YScAl2N4 (space group Pmmm)
functional: HSEsol
remark: doubtful: it includes the strain energy of another functional's geometry
mixing enthalpy with respect to Pmmm YSc3N4 and Pmmm YAl3N4: 157.6 meV/atom